crystal & symmetry & system & theory & remark & result \\
\hline
Ta2WGe6 & #21 & (001) facet, 13.4 Å thick & rev-vdW-DF2 & - & density of states within about 0.2 eV of the Fermi level 0.555 states/eV per atom \\
Y2HfGa2 & #127 & (100) facet, 7.3 Å thick & HSE06 hybrid DFT & - & work function 2.93 eV \\
CdSnZn2Te4 & #12 & (100) facet, 6.8 Å thick & DFT (PBEsol) & - & work function 4.65 eV \\
MgZn4S3Te2 & R3m & (11-20) surface, 8.0 Å film & rev-vdW-DF2 & - & calculated band gap 1.94 eV \\
LuLaO2 & #166 & - & DFT (PBEsol) & doubtful & mean Fermi velocity 4.670 10⁵ m/s \\
MgMnBi2S4Cl2 & #12 & (010) facet, 7.7 Å thick & HSE06 hybrid DFT & not the ground state & largest spin moment on one atom 4.530 μB \\
MgCd2Se3 & #164 & (10-10) facet, 3.4 Å thick & DFT (PBEsol) & - & ionization energy 5.25 eV \\
Zr4NS & I41md & (100) surface, 7.9 Å film & HISS & - & calculated band gap 0.00 eV \\
SrMg2Sn4 & #2 & neutral vacant magnesium site, 28 atoms/cell & mTASK & - & density of states within about 0.4 eV of the Fermi level 0.283 states/eV per atom \\
zinc-blende ZnS & F-43m & Rh substituting for Zn, 3.7% Rh & DFT-LDA & - & net spin moment of the cell 3 μB; largest spin moment on one atom 1.732 μB \\
NaInSeTe & #9 & antimony dopant on a tellurium site, 1 in every 8 substituted & r2SCAN meta-GGA & doubtful & calculated widest gap near the Fermi level 0.758 eV \\
PtSeTe & C2/m & neutral H interstitial, 36-atom cell & vdW-DF-C09 & - & density of states within about 0.4 eV of the Fermi level 0.352 states/eV per atom \\
W2B & #140 & strontium dopant on a tungsten site, 1 in every 16 substituted & DFT-LDA & doubtful: it includes the strain energy of another functional's geometry & substitution energy 5.32 eV \\
MoSeTe & P63mc & neutral Se vacancy, 24-atom cell, from the pure elements & r2SCAN+rVV10 & - & defect formation energy 3.48 eV \\
Ca3PtNi8 & #166 & strontium dopant on a calcium site (20-fold site), 1 in every 9 substituted & r2SCAN meta-GGA & - & density of states within about 0.4 eV of the Fermi level 0.825 states/eV per atom; spin polarisation near the Fermi level -50.11 %; net spin moment of the cell 9.263 μB; largest spin moment on one atom 0.515 μB \\
Ga2MnWO8 & #65 & - & HSE06 hybrid DFT & - & mean electron mass 0.47 m_e \\